YSi₂TaSe₈ (I4̄m2, No. 119) by r2SCAN+D3(BJ) (remark: doubtful) → ε_∞ (isotropic average) 10.86, directionally averaged long-wavelength refractive index 3.296
InGaY2N4 (R3m) by LDA → calculated VBM–CBM gap 0.92 eV